DFT results

According to rVV10, rhombohedral Ti₂SbTe₂ (space group R3̄m) has a lowest Γ-point phonon frequency excluding acoustic modes (imaginary reported as negative) of 65.07 cm-1.

At the MACE-MPA-0 (machine-learned potential) level, tetragonal CoRh₈ (space group I4/mmm) (remark: not the ground state) shows a lowest Γ-point phonon frequency excluding acoustic modes (imaginary reported as negative) of 129.0 cm-1.

At the Stillinger-Weber (force field) level, tetragonal HgCd₂SSe₂ (space group I4̄m2) shows a lowest Γ-point phonon frequency excluding acoustic modes (imaginary reported as negative) of 68.55 cm-1.

At the PET-OMat-S (machine-learned potential) level, YTi6Sn4 (space group R-3m) shows a lowest Γ-point phonon frequency excluding acoustic modes (imaginary reported as negative) of 67.24 cm-1.

According to PET-OMat-S (machine-learned potential), WIrO4 (space group Cmmm) (remark: doubtful: it relaxed to a cell whose proportions differ from the given one's by over 8%) has a lowest Γ-point phonon frequency excluding acoustic modes (imaginary reported as negative) of 134.9 cm-1.

According to MEAM (force field), rhombohedral Ni₆Ti₇ (space group R3̄m) has a lowest Γ-point phonon frequency excluding acoustic modes (imaginary reported as negative) of 66.46 cm-1.

According to SevenNet-0 (machine-learned potential), tetragonal InAg₅Sr (space group I4̄m2) has a lowest Γ-point phonon frequency excluding acoustic modes (imaginary reported as negative) of 52.72 cm-1.

According to MACE-MPA-0 (machine-learned potential), rhombohedral SnZnIrSr (space group R3m) has a lowest Γ-point phonon frequency excluding acoustic modes (imaginary reported as negative) of 73.32 cm-1.

At the DFT-PBEsol level, monoclinic Cu₆PdPt₅ (space group P2/m) shows a lowest Γ-point phonon frequency excluding acoustic modes (imaginary reported as negative) of 48.52 cm-1.

According to DFT-PBEsol, trigonal InAgAu₂Sb (space group P3m1) has a lowest Γ-point phonon frequency excluding acoustic modes (imaginary reported as negative) of 59.10 cm-1.

According to DFT-PBEsol, tetragonal La₂SbTe₃ (space group P4/nmm) has a lowest Γ-point phonon frequency excluding acoustic modes (imaginary reported as negative) of 30.38 cm-1.

According to PET-OMat-S (machine-learned potential), orthorhombic CrAsTe (space group Pca2₁) has a lowest Γ-point phonon frequency excluding acoustic modes (imaginary reported as negative) of 77.16 cm-1.

According to DFT-PBEsol, tetragonal InLa₅Se₄ (space group I4/m) has a lowest Γ-point phonon frequency excluding acoustic modes (imaginary reported as negative) of 61.85 cm-1.

At the DFT-r2SCAN level, monoclinic Mn₂Ca₂P₂N (space group C2/m) shows a lowest Γ-point phonon frequency excluding acoustic modes (imaginary reported as negative) of 162.2 cm-1.

At the MACE-MPA-0 (machine-learned potential) level, tetragonal Ni₂MnSc₃ (space group P4/mmm) shows a lowest Γ-point phonon frequency excluding acoustic modes (imaginary reported as negative) of 81.42 cm-1.

At the DFT-PBEsol level, orthorhombic SnHfGe₂O₈ (space group Imm2) shows a lowest Γ-point phonon frequency excluding acoustic modes (imaginary reported as negative) of 52.55 cm-1.